Calculated properties

According to r2SCAN+rVV10, YCuO3 (R-3c) (remark: doubtful: it includes the strain energy of another functional's geometry) has a ΔEf of -2.3 eV per atom.
At the GGA-PBEsol level, monoclinic InOsO4 (P21/c) (remark: doubtful: two programs disagree under PBEsol) shows a ΔEf of -1.3 eV per atom.
According to HSE, orthorhombic ordered ZnSe0.125Te0.875 (Pmm2) has a ΔEf of -0.6 eV per atom.
At the r2SCAN+D3(BJ) level, trigonal BiGaSe2Te (P3m1) shows a ΔEf of -0.4 eV per atom.
At the vdW-DF-cx level, orthorhombic NbInCl5 (Imma) (remark: doubtful: it includes the strain energy of another functional's geometry) shows a ΔEf of -1.3 eV per atom.
According to r²SCAN, orthorhombic ScBiAg2Se4 (Amm2) has a ΔEf of -0.7 eV per atom.
At the AM05 level, RbScTe2 (R-3m) shows a ΔEf of -1.2 eV per atom.
According to LAK, tetragonal AlMoNb2 (P42/mmc) (remark: doubtful: it includes the strain energy of another functional's geometry) has a ΔEf of -0.2 eV per atom.
According to vdW-DF-C09, 1T-NbSe2 (P-3m1) has a ΔEf of -0.9 eV per atom.
At the PET-MAD-S 1.6 (machine-learned potential) level, hexagonal TaAs (P-62m) shows a ΔEf of 0.0 eV per atom.
At the TM level, tetragonal MoZr2Hg (P4/mmm) shows a ΔEf of -0.2 eV per atom.
At the PET-OMAD-S (machine-learned potential) level, triclinic Au2VNb3 (P-1) shows a ΔEf of -0.1 eV per atom.
At the r²SCAN level, orthorhombic Cu6Co3TiZr2 (Cmmm) shows a ΔEf of -0.1 eV per atom.
According to GGA-PBEsol, Si3GeC4 (Cm) (Cm order with 33% unlike pairs) has a ΔEf of -0.1 eV per atom.
At the GGA-PBEsol level, Cu2Cr3SbS8 (R-3m) shows a ΔEf of -0.6 eV per atom.
According to PBEsol+SOC, Mg4RuAg3 (P4/mmm) (remark: doubtful: it includes the strain energy of another functional's geometry) has a ΔEf of -0.1 eV per atom.
At the LDA level, tetragonal Ni4PtFeMn4 (P4/m) shows a ΔEf of 0.1 eV per atom.
According to LDA, tetragonal Ni2NpSi2 (I4/mmm) (remark: doubtful: it includes the strain energy of another functional's geometry) has a ΔEf of -0.4 eV per atom.
According to LAK, orthorhombic CuAuS (Cmcm) (remark: doubtful: it includes the strain energy of another functional's geometry) has a ΔEf of -0.3 eV per atom.
At the PET-MAD-S 1.6 (machine-learned potential) level, tetragonal Pt3V5 (P-4m2) shows a ΔEf of -0.5 eV per atom.
According to PET-OMat-S (machine-learned potential), tetragonal Al2MnTa (P4/mmm) has a ΔEf of -0.3 eV per atom.
At the PET-OMAD-S (machine-learned potential) level, CdPbAs2 (Amm2) shows a ΔEf of 0.1 eV per atom.
According to MS-PBEl, orthorhombic C2N2Te3 (Pnma) (remark: doubtful: it includes the strain energy of another functional's geometry) has a ΔEf of 0.5 eV per atom.
According to GGA-PBEsol, tetragonal PtTi2SiGe (I4/m) has a ΔEf of -0.8 eV per atom.
At the LDA level, Ruddlesden–Popper Nb2SrLi2O7 (I4/mmm) (remark: doubtful: it includes the strain energy of another functional's geometry) shows a ΔEf of -3.0 eV per atom.
At the PET-OMat-S (machine-learned potential) level, SrB2Te4 (I422) shows a ΔEf of -0.3 eV per atom.
According to r²SCAN, YPd2Al3 (P6/mmm) has a ΔEf of -0.9 eV per atom.
At the GGA-PBEsol level, monoclinic ordered Mg0.5Hg0.5S (C2/c) shows a ΔEf of -0.8 eV per atom.
According to LDA, trigonal Pb6GeSi5 (P3m1) (remark: doubtful: it includes the strain energy of another functional's geometry) has a ΔEf of 0.4 eV per atom.
At the r²SCAN level, tetragonal PtRu2Nb (P4/mmm) shows a ΔEf of -0.4 eV per atom.
According to GGA-PBEsol, hexagonal MgS (P63mc) (started as P63mc) has a ΔEf of -1.4 eV per atom. As measured, MgS (Fm-3m) has a formation enthalpy of -347 kJ/mol (298 K).
At the r²SCAN level, tetragonal Pd6ReMg (I4mm) shows a ΔEf of -0.1 eV per atom.